Computed values

Formula & Space group & Theory & Remark & FeSc2Si2–FeSc2Ge2 mixing energy (Immm endmembers as reference) [meV per atom] \\
\hline
FeSc2SiGe & Imm2 & HSE06 hybrid DFT & doubtful: it includes the strain energy of another functional's geometry & 115.2 \\